First-principles data

formula; case; theory; remark; result
amorphous HfO2 with 6.7 OH per nm²; B atom (bonded to 3 Cl, and to O of the surface) of intact adsorbed BCl3, coverage 0.84 per nm²; r2SCAN ΔSCF on r2SCAN+rVV10 geometries; "its lab check passed, but had no case like this; one small patch, and a learned potential made the glass; a bond of the surface opens"; BE(B 1s) relative to E_vac of the surface prior to adsorption (single-line experimental calibration) 197.41 eV
α-cristobalite SiO2(101) slab with single (Q3) silanols at a coverage of 4.9 nm⁻²; "N atom (in C9H17HfN2O3; bonded to 2 C and Hf; accepting an H bond from O; one of 2 alike) of the adsorbed product of the step O-Hf(C5H5)(NMe2)2* + O3 → O-Hf(NMe2)2(C5H5O3)* (earlier: HfCp(NMe2)3 binds at O-H and loses NMe2 as HNMe2), areal coverage of 0.61 per square nanometer"; r2SCAN ΔSCF on r2SCAN+rVV10 geometries; "not checked against measurements; the product may have lower forms"; "BE(N 1s) − BE(N 1s of N bound to 2 C and one Hf in gas-phase HfCp(NMe2)3) 0.50 eV; initial-state N 1s CLS (ref.: N bonded to 2 C and Hf in gas-phase HfCp(NMe2)3) 1.01 eV; ΔBE_final(N 1s) (screening term, vs N bonded to 2 C and Hf in gas-phase HfCp(NMe2)3) -0.51 eV"